beta-Si$_3$N$_4$ [No. 176], Sb$_\text{N}$ defect, on the N site with 3 Si neighbours at a mean 1.74 Å, net spin 1 μB at charge -3 and 0 μB at charge -4
functional: r²SCAN
remark: it has rearranged away from the named sites; one charge is never the lowest (negative U); an unsure charge correction; such barriers missed their lab check, and real ones can be far lower
ΔE$_b$ for electron capture, q = -3 (classical, from potential energy curves along the configuration coordinate): 0.03 eV
Marcus-theory energy barrier to electron capture, initial charge -3: 0.03 eV

monoclinic Ga$_2$O$_3$, C$_\text{O}$ defect, on the O site with 3 Ga neighbours at a mean 1.91 Å, net spin 0 μB at charge +2 and 1 μB at charge +1, in a metastable form at charge +1
functional: HISS
remark: one charge is never the lowest (negative U); such barriers missed their lab check, and real ones can be far lower
ΔE$_b$ for electron capture, q = +2 (classical, from potential energy curves along the configuration coordinate): 0.06 eV
Marcus-theory energy barrier to electron capture, initial charge +2: 0.04 eV

monoclinic HfO$_2$ [No. 14], Bi$_\text{Hf}$ defect, net spin 1 μB at charge 0 and 0 μB at charge -1
functional: r²SCAN
remark: one charge is never the lowest (negative U); the host also self-traps holes; such barriers missed their lab check, and real ones can be far lower
classical thermal barrier for hole capture from the 1D configuration-coordinate model, starting charge state -1: 0.12 eV
Marcus barrier for hole capture in charge state -1: 0.08 eV

4H-SiC, v$_\text{C}$-v$_\text{Si}$ associate, on the hexagonal site of Si and the quasi-cubic site of C, net spin 1 μB at charge +1 and 2 μB at charge 0
functional: HISS
remark: the spin is unsure; may be a broken-symmetry spin state; such barriers missed their lab check, and real ones can be far lower
classical thermal barrier for hole capture from the 1D configuration-coordinate model, starting charge state 0: 1.38 eV
Marcus barrier for hole capture in charge state 0: 1.36 eV

diamond cubic Si [Fd-3m], Pt on Si's site next to interstitial Na, net spin 1 μB at charge +2 and 0 μB at charge +1
functional: HISS
remark: the spin is unsure; the pair isn't bound at some charges; the carrier changes its orbital on the way; such barriers missed their lab check, and real ones can be far lower
classical thermal barrier for hole capture from the 1D configuration-coordinate model, starting charge state +1: 0.01 eV
Marcus barrier for hole capture in charge state +1: 0.01 eV

α-quartz SiO$_2$ [No. 154], Sb$_\text{Si}$ defect, net spin 0 μB at charge +1 and 1 μB at charge 0
functional: HISS
remark: one vibration describes it poorly; such barriers missed their lab check, and real ones can be far lower
classical thermal barrier for hole capture from the 1D configuration-coordinate model, starting charge state 0: 0.97 eV
Marcus barrier for hole capture in charge state 0: 0.67 eV

GaN, Sb$_\text{N}$ defect, net spin 1 μB at charge +1 and 0 μB at charge 0
functional: r²SCAN
remark: such barriers missed their lab check, and real ones can be far lower
ΔE$_b$ for electron capture, q = +1 (classical, from potential energy curves along the configuration coordinate): 0.87 eV
Marcus-theory energy barrier to electron capture, initial charge +1: 1.15 eV
Marcus barrier for hole capture in charge state 0: 0.01 eV

InGaZnO$_4$ [No. 10], Al$_\text{Ga}$-v$_\text{O}$ associate, with its cations ordered, on the O site with 1 Ga + 3 In neighbours at a mean 2.15 Å, net spin 1 μB at charge +1 and 0 μB at charge 0, in a metastable form at charge 0
functional: HSE06
remark: one charge is never the lowest (negative U); the pair isn't bound at some charges; such barriers missed their lab check, and real ones can be far lower
ΔE$_b$ for electron capture, q = +1 (classical, from potential energy curves along the configuration coordinate): 0.12 eV
classical thermal barrier for hole capture from the 1D configuration-coordinate model, starting charge state 0: 0.91 eV